{"formula": "rhombohedral PdPtSnO₆", "sg": "No. 146", "xc": "HSE", "calculated bandgap energy [eV]": 2.97}
{"formula": "HgF2", "sg": "P-6m2", "xc": "HSE", "calculated bandgap energy [eV]": 0.00}